Crystal, Space group, Functional, Remark, Result
Ga₃FeMn₄, "P-31m, trigonal", r2SCAN+rVV10, -, work of adhesion to Zn(0001) by r2SCAN+rVV10 2.24 J/m²
rhombohedral KLaS₂ (10-11)/tetragonal CuInS₂ (110) heterojunction, -, r2SCAN+rVV10 with HSE06 band edges, -, valence offset (film less substrate) -1.16 eV; conduction offset (film less substrate) 1.10 eV
tetragonal Sn (101)/tetragonal SrGa₄ (101), -, r2SCAN+rVV10, -, work of separation 1.18 J/m²; shortest distance across 2.78 Å; contact potential 2.02 eV
pyrochlore Gd₂Sn₂O₇ (110)/orthorhombic K₂Se₃ (100), -, r2SCAN+rVV10, -, work of separation 0.552 J/m²; shortest distance across 1.93 Å; interface dipole -0.411 eV
Ta (110) on top of MgF₂ (100) (rutile type), -, r2SCAN+rVV10, this method failed a lab check: a work of adhesion's change between two substrates, work of separation 0.720 J/m²; work of adhesion (at most twice the metal's surface energy) 0.716 J/m²; contact angle 139 degrees
Fm-3m ThN(100) on Pnma Sb2Se3(100), -, r2SCAN+rVV10, this method failed a lab check: work of separation, work of separation 1.81 J/m²
monoclinic Pd₇Se₂ (001)/hexagonal ZnO (11-20), -, r2SCAN+rVV10, -, shortest distance across 2.08 Å; interface dipole -0.260 eV
hexagonal CdSe (10-10) with an orthorhombic Cu₃Sn (021) overlayer, -, r2SCAN+rVV10 with HSE06 band edges, this method failed a lab check: a barrier's change between two metals on one substrate, electron barrier 0.119 eV; hole barrier 1.34 eV
Cu (001) on top of LiGaO₂ (010) (β-NaFeO2 type), -, r2SCAN+rVV10, this method failed a lab check: a work of adhesion's change between two substrates, work of separation 1.35 J/m²; work of adhesion (at most twice the metal's surface energy) 1.35 J/m²; contact angle 109 degrees
rhombohedral TlBiS₂ (0001) with a tetragonal Zr₂Ni (211) overlayer, -, r2SCAN+rVV10 with HSE06 band edges, this method failed a lab check: a barrier's change between two metals on one substrate, hole barrier 0.511 eV
fcc Ag (100)/cubic PbS (100), -, r2SCAN+rVV10, this method failed a lab check: work of separation, work of separation 0.977 J/m²
"Immm Na2PtO2(010) on F-43m SiC(100), fit 4", -, r2SCAN+rVV10 with HSE06 band edges, -, valence offset (film less substrate) 0.202 eV; conduction offset (film less substrate) 1.17 eV
Ge2Te3, P-31m, r2SCAN+rVV10, -, net magnetic moment 0.0 μB per atom
"Fm-3m Pd(100) on Fd-3m C(100), fit 4", -, r2SCAN+rVV10, -, shortest distance across 1.86 Å
F-43m CdS(110) on R-3c TeO3(11-20), -, r2SCAN+rVV10 with HSE06 band edges, -, valence offset (film less substrate) 2.43 eV; conduction offset (film less substrate) 1.40 eV
Nb (110) on top of ZrO₂ (001) (baddeleyite structure), -, r2SCAN+rVV10, this method failed a lab check: a work of adhesion's change between two substrates, work of separation 2.42 J/m²; work of adhesion (at most twice the metal's surface energy) 2.42 J/m²; contact angle 91.3 degrees
amorphous Y1O1.29N0.14 on 4H-SiC, -, r2SCAN with hybrid band edges, a learned potential made the glass, hole barrier 1.39 eV
"P41212 TeO2(100) on Fddd RuAl2(101), fit 2", -, r2SCAN+rVV10 with HSE06 band edges, -, valence offset (film less substrate) -2.82 eV; conduction offset (film less substrate) 0.716 eV
monoclinic Pd₅B₂ (100)/SiC (110) (F-43m), -, r2SCAN+rVV10, -, shortest distance across 1.52 Å; interface dipole -0.231 eV
TiSi₂ (010) (Cmcm)/SnSe (111) (Cmcm), -, r2SCAN+rVV10, -, shortest distance across 2.51 Å; interface dipole -0.0872 eV
D03 Fe₃Si (111)/hexagonal CdS (10-10), -, r2SCAN+rVV10, -, shortest distance across 2.26 Å; interface dipole -1.00 eV
TiO₂ (110) (P4₂/mnm)/orthorhombic Ca₃AsN (110) heterojunction, -, r2SCAN+rVV10 with HSE06 band edges, -, valence offset (film less substrate) -2.94 eV; conduction offset (film less substrate) -1.20 eV
enargite Cu₃AsS₄ (010)/α-GaGeTe (0001), -, r2SCAN+rVV10, -, work of separation 0.277 J/m²; shortest distance across 3.50 Å; interface dipole 0.141 eV
ScPdSn, P-62c, r2SCAN meta-GGA, -, calculated band gap 0.0 eV
"bcc Li (110)/orthorhombic FeAl₆ (001), coincidence cell 2", -, r2SCAN+rVV10, -, work of separation 1.88 J/m²; shortest distance across 2.57 Å; contact potential -1.16 eV
orthorhombic W₂C (010)/trigonal CaMg₂Sb₂ (0001), -, r2SCAN+rVV10, -, shortest distance across 2.15 Å; interface dipole 1.20 eV
hexagonal Y₅Ge₃ (10-10)/TaN (10-10) (P-62m), -, r2SCAN+rVV10, -, work of separation 3.78 J/m²; shortest distance across 2.22 Å; contact potential -0.754 eV
"SiC (110) (F-43m)/trigonal BaMg₂P₂ (0001), coincidence cell 3", -, r2SCAN+rVV10, -, work of separation 1.33 J/m²; shortest distance across 2.05 Å; interface dipole 2.44 eV
P-4m2 AlGaAs2(100) [zincblende (110)] on Amm2 BaTiO3(010), -, r2SCAN+rVV10 with HSE06 band edges, -, valence offset (film less substrate) 3.41 eV; conduction offset (film less substrate) 1.64 eV
amorphous Zr₀.₆Ti₀.₄O₂/GaN heterojunction, -, r2SCAN meta-GGA, a learned potential made the glass, insulator density 4.58 g/cm³; insulator's optical permittivity 4.68
R-3m Bi3Se4(0001) on Fm-3m CaF2(111), -, r2SCAN+rVV10, this method failed a lab check: work of separation, work of separation 0.206 J/m²
Pd (001) on top of GeO₂ (0001) (quartz structure), -, r2SCAN+rVV10, this method failed a lab check: a work of adhesion's change between two substrates, work of separation 0.530 J/m²; work of adhesion (at most twice the metal's surface energy) 0.528 J/m²; contact angle 138 degrees